Simulation summary

| crystal | system | functional | remark | transition level above valence band of amorphous Al2O3 (0/-1) [eV] |
|---|---|---|---|---|
| O vacancy with added F near the amorphous Al$_{2}$O$_{3}$/amorphous SiO$_{2}$ interface | 1.7 Å into the a-SiO$_{2}$ from interface 1 | TASK | one site in one model; a metastable level in HSE06; includes a wider rearrangement of the stack; the same calculation in HSE06 missed its lab check | 2.97 |